Be2Ge2PSb2As (P1) / r2SCAN / ρ 4.884 g/cm3 / mean nearest-neighbour (NN) spacing 2.301 angstrom / cell parameter a 5.587 angstrom / lattice parameter b 5.596 angstrom / c 6.830 angstrom / average nearest-neighbor distance around As (CN = 4) 2.359 angstrom
GaAlIn₄As₄Sb₂ (No. 12) / PBEsol / ρ 6.699 g/cm3 / mean nearest-neighbour (NN) spacing 2.770 angstrom / cell parameter a 21.44 angstrom / lattice parameter b 3.937 angstrom / c 6.804 angstrom / conventional-cell β 108.4 degrees
BiSn₂CaSb (No. 11) / PBEsol / ρ 7.287 g/cm3 / mean nearest-neighbour (NN) spacing 3.231 angstrom / average nearest-neighbor distance around Bi (CN = 12) 3.494 angstrom / average nearest-neighbor distance around Sb (CN = 12) 3.437 angstrom
zinc-blende tin carbide / r2SCAN / ρ 6.747 g/cm3 / mean nearest-neighbour (NN) spacing 2.186 angstrom / average nearest-neighbor distance around Sn (CN = 4) 2.186 angstrom / average nearest-neighbor distance around C (CN = 4) 2.186 angstrom
Sn₂Cu₄Te₅S (No. 1) / PBEsol / ρ 6.099 g/cm3 / mean nearest-neighbour (NN) spacing 2.458 angstrom / cell parameter a 7.265 angstrom / lattice parameter b 7.280 angstrom / c 7.302 angstrom / average nearest-neighbor distance around S (CN = 4) 2.323 angstrom
BaLi₂P₂ (No. 69) / PBEsol / ρ 3.622 g/cm3 / mean nearest-neighbour (NN) spacing 2.616 angstrom / average nearest-neighbor distance around P (CN = 5) 2.533 angstrom
In₂Ag₂TeSe₃ (No. 5) / r2SCAN / ρ 5.702 g/cm3 / mean nearest-neighbour (NN) spacing 2.648 angstrom / cell parameter a 13.57 angstrom / lattice parameter b 6.207 angstrom / c 6.273 angstrom / conventional-cell β 116.8 degrees
AlInTe₂S (No. 8) / r2SCAN+D3(BJ) / ρ 4.909 g/cm3 / mean nearest-neighbour (NN) spacing 2.523 angstrom / cell parameter a 21.14 angstrom / lattice parameter b 4.070 angstrom / c 6.767 angstrom / conventional-cell β 94.21 degrees